Simulation summary

r2SCAN run on orthorhombic SrAgAu in Pnma finished: R(450 nm) = 64 %, R(550 nm) = 61 %, R(633 nm) = 56 %, R(650 nm) = 54 %
r2SCAN run on Mg3Bi in Pm-3m finished: R(450 nm) = 66 %, R(550 nm) = 66 %, R(633 nm) = 64 %, R(650 nm) = 63 %
r2SCAN run on orthorhombic Sr2Ag3Sn in Pmc2_1 finished: R(450 nm) = 55 %, R(550 nm) = 60 %, R(633 nm) = 57 %, R(650 nm) = 57 %
r2SCAN run on hexagonal CaY2Al6 in P6/mmm finished: R(450 nm) = 56 %, R(550 nm) = 54 %, R(633 nm) = 53 %, R(650 nm) = 53 %
r2SCAN run on cubic Ho4RhCd in F-43m finished: R(450 nm) = 59 %, R(550 nm) = 53 %, R(633 nm) = 51 %, R(650 nm) = 50 %
r2SCAN run on tetragonal Ti2CuSb3 in P-4m2 finished: R(450 nm) = 53 %, R(550 nm) = 49 %, R(633 nm) = 46 %, R(650 nm) = 47 %
r2SCAN run on orthorhombic Rh5ZnB2 in Immm finished: R(450 nm) = 58 %, R(550 nm) = 61 %, R(633 nm) = 63 %, R(650 nm) = 62 %
r2SCAN+rVV10 run on monoclinic SrRhPdBi2 in P2_1/m finished: R(450 nm) = 32 %, R(550 nm) = 45 %, R(633 nm) = 52 %, R(650 nm) = 55 %